Simulation summary

MgGaVO₄ (Imma, No. 74); r²SCAN+U shifted to the HSE06 gap; long-wavelength limit of the optical refractive index n∞ 1.91; high-frequency dielectric constant 3.66; real part of the complex refractive index at 589 nm 1.95; long-wavelength birefringence 0.073; optical anisotropy Δn (589 nm) 0.081; Abbe coefficient 34
FrAuPaTe₃ (Cmcm, No. 63); r²SCAN+rVV10 shifted to the HSE06 gap; long-wavelength limit of the optical refractive index n∞ 2.68; high-frequency dielectric constant 7.17; real part of the complex refractive index at 589 nm 2.91; long-wavelength birefringence 0.275; optical anisotropy Δn (589 nm) 0.307; lowest photon energy with direct absorption coefficient α_dir ≥ 1 μm⁻¹ 1.72 eV
KLi₂VS₄ (Ama2, No. 40); r²SCAN+rVV10 shifted to the HSE06 gap; long-wavelength limit of the optical refractive index n∞ 2.17; high-frequency dielectric constant 4.72; real part of the complex refractive index at 589 nm 2.37; long-wavelength birefringence 0.030; optical anisotropy Δn (589 nm) 0.076; lowest photon energy with direct absorption coefficient α_dir ≥ 1 μm⁻¹ 2.64 eV
NaScF₄ (sodium tetrafluoroscandate) (P3₁, No. 144); r²SCAN shifted to the HSE06 gap; long-wavelength limit of the optical refractive index n∞ 1.46; high-frequency dielectric constant 2.14; real part of the complex refractive index at 589 nm 1.47; long-wavelength birefringence 0.021; optical anisotropy Δn (589 nm) 0.022; Abbe coefficient 82 [measured: NaScF4 (hexagonal): refractive index 1.431 (at 589 nm, in the basal plane)]
CsAgPuSe₃ (Cmcm, No. 63); r²SCAN+rVV10 shifted to the HSE06 gap; long-wavelength limit of the optical refractive index n∞ 2.79; high-frequency dielectric constant 7.76; real part of the complex refractive index at 589 nm 2.25; long-wavelength birefringence 0.698; optical anisotropy Δn (589 nm) 0.723; lowest photon energy with direct absorption coefficient α_dir ≥ 1 μm⁻¹ 1.29 eV
C₆H₂₀CuN₄O₆ (P1̄, No. 2); r²SCAN+rVV10 shifted to the HSE06 gap; long-wavelength limit of the optical refractive index n∞ 1.56; high-frequency dielectric constant 2.44; real part of the complex refractive index at 589 nm 1.58; long-wavelength birefringence 0.104; optical anisotropy Δn (589 nm) 0.111; Abbe coefficient 63
GaPSe₄ (I4̄, No. 82); r²SCAN+rVV10 shifted to the HSE06 gap; long-wavelength limit of the optical refractive index n∞ 2.61; high-frequency dielectric constant 6.80; real part of the complex refractive index at 589 nm 2.81; long-wavelength birefringence 0.070; optical anisotropy Δn (589 nm) 0.056; lowest photon energy with direct absorption coefficient α_dir ≥ 1 μm⁻¹ 2.99 eV
PaHTe₂ (R3m, No. 160); r²SCAN+rVV10 shifted to the HSE06 gap; long-wavelength limit of the optical refractive index n∞ 3.38; high-frequency dielectric constant 11.4; real part of the complex refractive index at 589 nm 5.39; long-wavelength birefringence 0.179; optical anisotropy Δn (589 nm) 1.385; lowest photon energy with direct absorption coefficient α_dir ≥ 1 μm⁻¹ 1.85 eV
BaBi2US6 (R-3); r²SCAN+rVV10 shifted to the HSE06 gap; long-wavelength limit of the optical refractive index n∞ 2.40; high-frequency dielectric constant 5.75; real part of the complex refractive index at 589 nm 2.54; long-wavelength birefringence 0.050; optical anisotropy Δn (589 nm) 0.078; lowest photon energy with direct absorption coefficient α_dir ≥ 1 μm⁻¹ 2.56 eV
K2Ag2GeSe4 (Fddd); r²SCAN+rVV10 shifted to the HSE06 gap; long-wavelength limit of the optical refractive index n∞ 2.43; high-frequency dielectric constant 5.91; real part of the complex refractive index at 589 nm 2.69; long-wavelength birefringence 0.074; optical anisotropy Δn (589 nm) 0.236; lowest photon energy with direct absorption coefficient α_dir ≥ 1 μm⁻¹ 2.30 eV
LiPbPuCl₆ (P3̄1c, No. 163); r²SCAN+rVV10 shifted to the HSE06 gap; long-wavelength limit of the optical refractive index n∞ 1.79; high-frequency dielectric constant 3.20; real part of the complex refractive index at 589 nm 1.82; long-wavelength birefringence 0.022; optical anisotropy Δn (589 nm) 0.023; Abbe coefficient 40
C2H8Cl3CuN (P-1); r²SCAN+rVV10 shifted to the HSE06 gap; long-wavelength limit of the optical refractive index n∞ 1.72; high-frequency dielectric constant 2.95; real part of the complex refractive index at 589 nm 1.76; long-wavelength birefringence 0.157; optical anisotropy Δn (589 nm) 0.201; Abbe coefficient 18
Cs₂Rb₃AgCl₆ (C2/m, No. 12); r²SCAN+rVV10 shifted to the HSE06 gap; long-wavelength limit of the optical refractive index n∞ 1.60; high-frequency dielectric constant 2.56; real part of the complex refractive index at 589 nm 1.62; long-wavelength birefringence 0.023; optical anisotropy Δn (589 nm) 0.024; Abbe coefficient 46
Sr2EuTe3 (P-3m1); r²SCAN+rVV10 shifted to the HSE06 gap; long-wavelength limit of the optical refractive index n∞ 2.33; high-frequency dielectric constant 5.45; real part of the complex refractive index at 589 nm 2.40; long-wavelength birefringence 0.055; optical anisotropy Δn (589 nm) 0.031; lowest photon energy with direct absorption coefficient α_dir ≥ 1 μm⁻¹ 1.87 eV
LiSrPuO₅ (C2/c, No. 15); r²SCAN shifted to the HSE06 gap; long-wavelength limit of the optical refractive index n∞ 2.06; high-frequency dielectric constant 4.26; real part of the complex refractive index at 589 nm 2.16; long-wavelength birefringence 0.044; optical anisotropy Δn (589 nm) 0.025; Abbe coefficient 13
TiPN₃ (C2/c, No. 15); r²SCAN shifted to the HSE06 gap; long-wavelength limit of the optical refractive index n∞ 2.87; high-frequency dielectric constant 8.26; real part of the complex refractive index at 589 nm 3.29; long-wavelength birefringence 0.258; optical anisotropy Δn (589 nm) 0.395; lowest photon energy with direct absorption coefficient α_dir ≥ 1 μm⁻¹ 2.35 eV
Ba₂Ni₂ClF₇ (P2₁/m, No. 11); r²SCAN+U shifted to the HSE06 gap; long-wavelength limit of the optical refractive index n∞ 1.62; high-frequency dielectric constant 2.61; real part of the complex refractive index at 589 nm 1.63; long-wavelength birefringence 0.046; optical anisotropy Δn (589 nm) 0.051; Abbe coefficient 62
MoO₃ (molybdic anhydride) (P6₃/m, No. 176); r²SCAN shifted to the HSE06 gap; long-wavelength limit of the optical refractive index n∞ 2.06; high-frequency dielectric constant 4.23; real part of the complex refractive index at 589 nm 2.12; long-wavelength birefringence 0.139; optical anisotropy Δn (589 nm) 0.145; Abbe coefficient 24 [measured: MoO3 (Pnma): refractive index 2.3, electronic permittivity 5.7]
Sr₂BiPuO₆ (C2/m, No. 12); r²SCAN shifted to the HSE06 gap; long-wavelength limit of the optical refractive index n∞ 2.27; high-frequency dielectric constant 5.13; real part of the complex refractive index at 589 nm 2.42; long-wavelength birefringence 0.038; optical anisotropy Δn (589 nm) 0.064; lowest photon energy with direct absorption coefficient α_dir ≥ 1 μm⁻¹ 2.88 eV
Na₃Rh₃TiS₈ (R3̄m, No. 166); r²SCAN shifted to the HSE06 gap; long-wavelength limit of the optical refractive index n∞ 2.93; high-frequency dielectric constant 8.58; real part of the complex refractive index at 589 nm 4.09; long-wavelength birefringence 0.605; optical anisotropy Δn (589 nm) 1.796; lowest photon energy with direct absorption coefficient α_dir ≥ 1 μm⁻¹ 2.01 eV
LaCrTe₃ (Pnma, No. 62); r²SCAN+rVV10 shifted to the HSE06 gap; long-wavelength limit of the optical refractive index n∞ 4.30; high-frequency dielectric constant 18.5; real part of the complex refractive index at 589 nm 3.67; long-wavelength birefringence 0.443; optical anisotropy Δn (589 nm) 0.231; lowest photon energy with direct absorption coefficient α_dir ≥ 1 μm⁻¹ 0.39 eV
Fe2Se3S (Pm); r²SCAN shifted to the HSE06 gap; long-wavelength limit of the optical refractive index n∞ 3.84; high-frequency dielectric constant 14.8; real part of the complex refractive index at 589 nm 5.21; long-wavelength birefringence 0.470; optical anisotropy Δn (589 nm) 0.815; lowest photon energy with direct absorption coefficient α_dir ≥ 1 μm⁻¹ 1.99 eV
CuTiPSe₅ (P1̄, No. 2); r²SCAN+rVV10 shifted to the HSE06 gap; long-wavelength limit of the optical refractive index n∞ 3.04; high-frequency dielectric constant 9.26; real part of the complex refractive index at 589 nm 3.54; long-wavelength birefringence 0.323; optical anisotropy Δn (589 nm) 0.535; lowest photon energy with direct absorption coefficient α_dir ≥ 1 μm⁻¹ 0.99 eV
FePdCl₅ (C2/c, No. 15); r²SCAN+U+rVV10 shifted to the HSE06 gap; long-wavelength limit of the optical refractive index n∞ 2.11; high-frequency dielectric constant 4.45; real part of the complex refractive index at 589 nm 2.37; long-wavelength birefringence 0.339; optical anisotropy Δn (589 nm) 0.567; lowest photon energy with direct absorption coefficient α_dir ≥ 1 μm⁻¹ 2.29 eV
CsBaVSe₄ (P2₁/m, No. 11); r²SCAN+rVV10 shifted to the HSE06 gap; long-wavelength limit of the optical refractive index n∞ 2.45; high-frequency dielectric constant 6.00; real part of the complex refractive index at 589 nm 2.99; long-wavelength birefringence 0.158; optical anisotropy Δn (589 nm) 0.545; lowest photon energy with direct absorption coefficient α_dir ≥ 1 μm⁻¹ 2.06 eV
SbO2 (Pna21); r²SCAN shifted to the HSE06 gap; long-wavelength limit of the optical refractive index n∞ 2.14; high-frequency dielectric constant 4.57; real part of the complex refractive index at 589 nm 2.21; long-wavelength birefringence 0.104; optical anisotropy Δn (589 nm) 0.122; Abbe coefficient 22 [measured: refractive index 2 (cervantite, at 589 nm)]
PdSe₂Cl₂ (C2/m, No. 12); r²SCAN+rVV10 shifted to the HSE06 gap; long-wavelength limit of the optical refractive index n∞ 4.21; high-frequency dielectric constant 17.8; real part of the complex refractive index at 589 nm 2.83; long-wavelength birefringence 1.889; optical anisotropy Δn (589 nm) 0.534; lowest photon energy with direct absorption coefficient α_dir ≥ 1 μm⁻¹ 0.67 eV
ZnGaAlTe₂Se₂ (C2, No. 5); r²SCAN+rVV10 shifted to the HSE06 gap; long-wavelength limit of the optical refractive index n∞ 2.69; high-frequency dielectric constant 7.22; real part of the complex refractive index at 589 nm 2.96; long-wavelength birefringence 0.082; optical anisotropy Δn (589 nm) 0.178; lowest photon energy with direct absorption coefficient α_dir ≥ 1 μm⁻¹ 2.55 eV
C₁₅H₁₄Cl₂ (P1̄, No. 2); r²SCAN+rVV10 shifted to the HSE06 gap; long-wavelength limit of the optical refractive index n∞ 1.78; high-frequency dielectric constant 3.19; real part of the complex refractive index at 589 nm 1.83; long-wavelength birefringence 0.356; optical anisotropy Δn (589 nm) 0.422; Abbe coefficient 22
Sn₂P₂O₇ (ditin pyrophosphate) (P1̄, No. 2); r²SCAN+rVV10 shifted to the HSE06 gap; long-wavelength limit of the optical refractive index n∞ 1.83; high-frequency dielectric constant 3.36; real part of the complex refractive index at 589 nm 1.88; long-wavelength birefringence 0.086; optical anisotropy Δn (589 nm) 0.107; Abbe coefficient 26
Ba₄RhAsI₂ (P2/m, No. 10); r²SCAN+rVV10 shifted to the HSE06 gap; long-wavelength limit of the optical refractive index n∞ 2.77; high-frequency dielectric constant 7.65; real part of the complex refractive index at 589 nm 3.56; long-wavelength birefringence 0.139; optical anisotropy Δn (589 nm) 0.741; lowest photon energy with direct absorption coefficient α_dir ≥ 1 μm⁻¹ 1.56 eV
Li2CrO4 (R-3); r²SCAN shifted to the HSE06 gap; long-wavelength limit of the optical refractive index n∞ 1.92; high-frequency dielectric constant 3.68; real part of the complex refractive index at 589 nm 1.99; long-wavelength birefringence 0.001; optical anisotropy Δn (589 nm) 0.003; Abbe coefficient 18